DFT results

PET-OMat-S (machine-learned potential) run on B2 RuAl [Pm-3m], (110) surface, 10.5 Å film finished: surface energy = 2.11 J/m²
HSEsol run on H2CrO2 [#36], sheet, layer number N = 1 (remark: not the ground state) finished: electron affinity = 1.63 eV
HSE06@PBE run on Ge4STeSe2 [Pm] finished: calculated band gap = 1.20 eV
PBE run on ilmenite-type LiTaO3 (0001) surface, 14.5 Å thick layer finished: mean distance to the nearest neighbour = 1.953 Å, distance between the film's outermost nuclei = 12.68 Å, shortest distance between two atoms = 1.915 Å